According to r2SCAN on HSE06 geometries, a complex of a B-for-Si substitution and an Al-for-Si substitution in zircon-type HfSiO4 (charge -1, spin 1/2, about Cs symmetry, nucleus: Al with 4 O at 1.72 to 1.73 Å, part of the defect, 3.2 Å from the atom with the most spin) has a quadrupole coupling eQVzz/h of ²⁷Al of -8.93 MHz and a net spin on the atom (in its Voronoi cell) of -0.001 electrons.

According to DD-PBE0 on HSE06 geometries, a complex of a Ga-for-Al substitution and a B-for-Al substitution in AlN (charge +1, spin 1/2, about C1 symmetry, nucleus: Al with 4 N at 1.86 to 1.88 Å, 1.88 Å from the atom with the most spin, the higher in isotropic coupling's size of 2 such) (remark: the sign means little, as η is near 1) has a quadrupole coupling eQVzz/h of ²⁷Al of -3.45 MHz.

At the HSE06 hybrid DFT level, a complex of a Si-for-Al substitution and a Si-for-Al substitution in α-Al2O3 (charge -1, spin 1/2, about C3 symmetry, nucleus: Al with 6 O at 1.84 to 2.03 Å, 3.16 Å from the atom with the most spin, mean of 3 alike) (remark: this charge is never the stable one) shows a quadrupole coupling eQVzz/h of ²⁷Al of 2.47 MHz, a field-gradient asymmetry η of 0.71, a net spin on the atom (in its Voronoi cell) of 0.003 electrons, a net s spin on the atom (in its PAW sphere) of 0.001 electrons and a net p spin on the atom (in its PAW sphere) of 0.001 electrons.